{"compound": "monoclinic Ba6As2O", "space_group": "P2_1/c, #14", "method": "r2SCAN+rVV10", "nearest-neighbour Ba–O distance [angstrom]": 2.70, "nearest-neighbour Ba–As distance [angstrom]": 3.28}
{"compound": "orthorhombic HfTiAuN (hafnium titanium gold nitride)", "space_group": "Cmcm, #63", "method": "DFT (r2SCAN)", "ΔE_f [eV atom⁻¹]": -1.32}
{"compound": "monoclinic AlNa4SbO6", "space_group": "C2, #5", "method": "DFT (r2SCAN)", "valence-band separation E_v1 − E_v2 [eV]": 0.01}
{"compound": "tetragonal LiNa2OCl", "space_group": "P4/mmm, #123", "method": "r2SCAN shifted to the HSE06 gap", "RI (long-wavelength limit)": 1.62, "ion-clamped dielectric constant": 2.63, "index of refraction at 589 nm": 1.65, "long-wavelength birefringence": 0.023, "double refraction for 589 nm light": 0.027, "Abbe number": 33}
{"compound": "monoclinic MgN3O9", "space_group": "Cc, #9", "method": "DFT (r2SCAN)", "C44 [GPa]": 8.5, "C55 [GPa]": 9.2, "C66 [GPa]": 6.8, "C15 [GPa]": -1.3, "C25 [GPa]": -6.6, "C35 [GPa]": -6.8}
{"compound": "monoclinic Cs2Na3TlO4 (cesium sodium thallium oxide)", "space_group": "P2_1/c, #14", "method": "DFT (r2SCAN)", "effective hole mass along a direction tilted 5° from the c axis [m0]": 2.3, "m* of holes at 5° from the normal to (100) [m0]": 8.0, "hole effective mass along b [m0]": 47}
{"compound": "tetragonal Sr2Ag4InAl3 intermetallic", "space_group": "P-4m2, #115", "method": "DFT (r2SCAN)", "450 nm reflectance [%]": 65, "550 nm reflectance [%]": 74, "633 nm reflectance [%]": 73, "650 nm reflectance [%]": 74}
{"compound": "monoclinic HgKBrF2", "space_group": "P2_1/m, #11", "method": "r2SCAN+rVV10", "average Bader volume per K atom [Å^3]": 20.2, "average Bader volume per Hg atom [Å^3]": 21.1, "average Bader volume per Br atom [Å^3]": 37.5, "average Bader volume per F atom [Å^3]": 14.9}
{"compound": "monoclinic Pb2PdBr6 (lead palladium bromide)", "space_group": "P2_1/c, #14", "method": "r2SCAN+rVV10", "effective mass of electrons along the crystallographic b axis [m0]": 1.9, "electron mass 14° off the c-axis [m0]": 2.2, "effective mass of conduction electrons along a direction inclined 14° to the reciprocal lattice vector a* [m0]": 3.7}
{"compound": "monoclinic Ba2VF6 (barium vanadium fluoride)", "space_group": "P2_1/c, #14", "method": "hybrid DFT (HSE06)", "calculated smallest direct gap [eV]": 3.89}
{"compound": "monoclinic Na2PbUSe4 (sodium lead uranium selenide)", "space_group": "P2/m, #10", "method": "r2SCAN+rVV10", "net magnetization [Bohr magnetons per atom]": 0.00}
{"compound": "monoclinic KYbC2O6", "space_group": "C2/c, #15", "method": "DFT (r2SCAN)", "K 3p orbital occupancy per atom": 6.0, "occupied K 3p band centre relative to the VBM [eV]": -11.53, "Yb 5d orbital occupancy per atom": 1.2, "occupied Yb 5d band centre relative to the VBM [eV]": -4.59, "Yb 4f orbital occupancy per atom": 13.1, "occupied Yb 4f band centre relative to the VBM [eV]": -1.59}
{"compound": "monoclinic Cs2RbNdF6 (cesium rubidium neodymium fluoride)", "space_group": "P2_1/c, #14", "method": "hybrid DFT (HSE06)", "remark": "4f levels left out", "calculated band-gap energy [eV]": 8.31}
{"compound": "monoclinic La2CuSe4O12", "space_group": "P2_1/c, #14", "method": "r2SCAN shifted to the HSE06 gap", "RI (long-wavelength limit)": 1.80, "ion-clamped dielectric constant": 3.25, "index of refraction at 589 nm": 1.83, "long-wavelength birefringence": 0.076, "double refraction for 589 nm light": 0.082, "Abbe number": 45}
{"compound": "tetragonal Cu4ZnS4 (copper zinc sulfide)", "space_group": "I-42m, #121", "method": "DFT (r2SCAN)", "plasma frequency ω_p [eV]": 4.11, "v_F,rms [×10⁵ m/s]": 4.48, "figure of merit ρ_0λ [×10⁻¹⁶ Ω m²]": 14.0, "lowest Drude plasma frequency [eV]": 4.08, "highest plasma frequency ω_p in any direction [eV]": 4.13, "product of bulk resistivity and mean free path (ρ_0λ) along the optimal axis [×10⁻¹⁶ Ω m²]": 13.8}
{"compound": "Ca4P2O", "space_group": "I4/mmm", "method": "DFT (r2SCAN)", "P 3p orbital occupancy per atom": 5.0, "occupied P 3p band centre relative to the VBM [eV]": -1.22, "O 2p orbital occupancy per atom": 5.4, "occupied O 2p band centre relative to the VBM [eV]": -3.69}
{"compound": "NiAuO2", "space_group": "P63/mmc", "method": "r2SCAN+U", "d ln M/d ln V": 1.03, "hydrostatic bulk modulus [GPa]": 158}
{"compound": "monoclinic Na2MnInSe4 (sodium manganese indium selenide)", "space_group": "P2/m, #10", "method": "DFT (r2SCAN)", "mean energy of the filled selenium 4p states measured from the Fermi level [eV]": -2.48}
{"compound": "LaMn2C2", "space_group": "Fddd", "method": "r2SCAN with spin–orbit coupling", "MCA constant [MJ/m³]": 0.26, "anisotropy energy E_ani [meV per magnetic atom]": 0.054}
{"compound": "rhombohedral Ca2PuBr6 (calcium plutonium bromide)", "space_group": "R-3, #148", "method": "r2SCAN+rVV10", "ΔE_f [eV atom⁻¹]": -2.06}
{"compound": "tetragonal HfNi9Al2 intermetallic", "space_group": "P4/mmm, #123", "method": "DFT (r2SCAN)", "average partial charge on hafnium by Bader partitioning [e]": 1.58, "average partial charge on nickel by Bader partitioning [e]": -0.62, "average partial charge on aluminum by Bader partitioning [e]": 2.00}
{"compound": "tetragonal NbGdO4", "method": "DFT (r2SCAN)", "largest sphere-integrated spin magnetic moment [μ_B]": 6.89}
{"compound": "monoclinic NdI3O9", "space_group": "P2_1/c, #14", "method": "DFT (r2SCAN)", "remark": "4f levels left out", "calculated a_V (lowest direct gap) [eV]": 3.50, "hydrostatic bulk modulus [GPa]": 35.7}
{"compound": "α-AgSbS2", "space_group": "C2/c, #15", "method": "DFT (r2SCAN)", "average Bader volume per Ag atom [Å^3]": 22.1, "average Bader volume per Sb atom [Å^3]": 24.0, "average Bader volume per S atom [Å^3]": 25.5}